Task: estimate the RPBE//r2SCAN+rVV10 result for the reaction Si2H5* + H* → SiH2* + SiH4(g) (elimination from an adsorbed fragment; the group's SiH3 leaves with the other site's H, and its Si atom bonds to that site) at the two atoms of one dimer (Si-Si2H5 and Si-H) on otherwise hydrogen-covered silicon (001)-(2×1) surface (surface supercell of 2.36 nm²) (remark: not checked against measurements).
Answer: ΔE_rxn (separated products) 1.07 eV, ΔE_rxn (adsorbed products, before desorption) 1.25 eV and desorption energy of the gaseous product -0.18 eV

Task: estimate the LDA result for the midpoint geometry between the AbA-BcB and AbA-CaC stacking orders of R-type bilayer MoSe2 (site order: bottom to top, uppercase = anion) (remark: not checked against measurements).
Answer: energy difference ΔE with respect to the AbA BcB stacking order 20.42 meV per unit cell and van der Waals gap (distance between facing atomic planes) 3.187 angstrom

Task: estimate the rev-vdW-DF2 with HSE06 band edges result for La replacing Hf (La_Hf) in orthorhombic hafnium zirconium oxide (HfZrO4) (No. 65) (using elemental reference phases for the atomic chemical potentials) (remark: not checked against measurements).
Answer: formation energy for E_F in the middle of the band gap 1.92 eV and favoured charge state with the Fermi energy at the middle of the band gap -1 e

Task: estimate the ωB97M-V/SMD//B3LYP-D4 result for the wet-etch step in which HCl in water breaks the Ge-O bond of the GeO2 cluster model Ge(OH)2F-OGe(OH)3 (3 more waters included explicitly, 1 mol dm⁻³ etchant with its components already associated, proceeds associatively) (remark: this method missed its lab check).
Answer: electronic energy of the post-reaction complex with respect to the separated reactants -69.9 kJ mol⁻¹